Simulation summary

Ni₃Ir (space group P6₃/mmc, no. 194) by r²SCAN => interband imaginary permittivity ε″ at 0.5 eV 83, interband imaginary permittivity ε″ at 0.75 eV 56, interband imaginary permittivity ε″ at 1 eV 48, interband imaginary permittivity ε″ at 1.25 eV 47, interband imaginary permittivity ε″ at 1.5 eV 45, interband imaginary permittivity ε″ at 2 eV 28
Tl₉CeTe₆ (space group I4/m, no. 87) by r2SCAN+rVV10 => nearest-neighbour bond length d(Ce–Te) 3.18 Å, nearest-neighbour bond length d(Tl–Te) 3.22 Å